Computed values

| compound | system | method | remark | result |
|---|---|---|---|---|
| fluorosilicate glass (SiOF) with 7% F (modelled as Si36F8O68) | one Xe atom, at one cell's bottleneck, in a ring of 11 Si and 11 O atoms, centred 2.09 Å from the nearest atom of the undisturbed glass, closest contact Xe to O 2.99 Å | rev-vdW-DF2 on r²SCAN+rVV10 geometries | not checked against measurements; the glass is a bond-switching model | percolation barrier for permeation through the glass, measured from the free gas 1.49 eV; diffusion activation energy E<sub>D</sub> (maximum along the most favourable pathway through the glass, measured from the most stable site) 1.66 eV |
| OSG (SiCOH) with two methyl groups per three Si atoms (modeled as Si<sub>27</sub>C<sub>18</sub>O<sub>45</sub>H<sub>54</sub>) | one HCl molecule, at one cell's bottleneck, centred 1.64 Å from the nearest atom of the undisturbed glass, closest contact H to O 1.78 Å | r²SCAN on r²SCAN+rVV10 geometries | not checked against measurements; the glass is a bond-switching model; what the saddle joins is unconfirmed; one of the path's saddles is unconfirmed, so the barrier may be too low; a lower path may be missing; the top is approximate, as no saddle converged | percolation barrier for permeation through the glass, measured from the free gas 0.32 eV; diffusion activation energy E<sub>D</sub> (maximum along the most favourable pathway through the glass, measured from the most stable site) 0.62 eV |
| SiO<sub>2</sub> in the amorphous state | one HF molecule, at one cell's bottleneck, in a ring of 9 Si and 9 O atoms, centred 2.19 Å from the nearest atom of the undisturbed glass, closest contact H to O 1.76 Å | rev-vdW-DF2 on r²SCAN+rVV10 geometries | not checked against measurements; a learned potential made the glass | percolation barrier for permeation through the glass, measured from the free gas 0.22 eV; diffusion activation energy E<sub>D</sub> (maximum along the most favourable pathway through the glass, measured from the most stable site) 0.67 eV |
| AlN in the amorphous state | one He atom, at one cell's bottleneck, in a ring of 5 Al and 5 N atoms, centred 1.12 Å from the nearest atom of the undisturbed glass, closest contact He to N 2.02 Å | r²SCAN on r²SCAN+rVV10 geometries | not checked against measurements; a learned potential made the glass; bonds of the glass change | percolation barrier for permeation through the glass, measured from the free gas 2.69 eV; diffusion activation energy E<sub>D</sub> (maximum along the most favourable pathway through the glass, measured from the most stable site) 2.24 eV |
| organosilicate glass (SiCOH) with CH2 as a quarter of its bridges (modelled as Si32C16O48H32) | one N2 molecule | r²SCAN on r²SCAN+rVV10 geometries | not checked against measurements; the glass is a bond-switching model; in some cells the top is approximate, as no saddle converged | 5-cell median of the bottleneck energy on the easiest permeation path through the glass, relative to the permeant in vacuum 0.78 eV; diffusion energy barrier ΔE<sub>diff</sub> (top of the easiest pathway through the glass, with the lowest-energy site as zero), median value for 5 cells 0.83 eV |
| amorphous Si-O-C network in which 9% of the atoms are C and none are H (model stoichiometry Si<sub>42</sub>C<sub>10</sub>O<sub>64</sub>) | one Ne atom, at one cell's bottleneck, in a ring of 9 Si and 9 O atoms, centred 2.44 Å from the nearest atom of the undisturbed glass, closest contact Ne to O 2.49 Å | r²SCAN+rVV10 | not checked against measurements; the glass is a bond-switching model | percolation barrier for permeation through the glass, measured from the free gas 0.04 eV; diffusion activation energy E<sub>D</sub> (maximum along the most favourable pathway through the glass, measured from the most stable site) 0.20 eV; ZPE correction to the permeation barrier 0.02 eV |
| amorphous Si4O5N2 | one NO molecule, at one cell's bottleneck, in a ring of 7 Si, 2 N and 5 O atoms, centred 1.81 Å from the nearest atom of the undisturbed glass, closest contact N to O 2.17 Å | PBE0-D3(BJ) on r²SCAN+rVV10 geometries | not checked against measurements; a learned potential made the glass; the search can miss sites where the gas takes an electron or reacts | percolation barrier for permeation through the glass, measured from the free gas 2.17 eV; diffusion activation energy E<sub>D</sub> (maximum along the most favourable pathway through the glass, measured from the most stable site) 2.38 eV |
| hydrogenated amorphous silicon carbide (SiC:H) with 42% H (modelled as Si40C44H60) | one CH4 molecule, at one cell's bottleneck, in a ring of 9 Si and 9 C atoms, centred 1.53 Å from the nearest atom of the undisturbed glass, closest contact H to H 1.67 Å | r²SCAN+rVV10 | not checked against measurements; the glass is a bond-switching model | percolation barrier for permeation through the glass, measured from the free gas 2.52 eV; diffusion activation energy E<sub>D</sub> (maximum along the most favourable pathway through the glass, measured from the most stable site) 2.89 eV; ZPE correction to the permeation barrier 0.14 eV |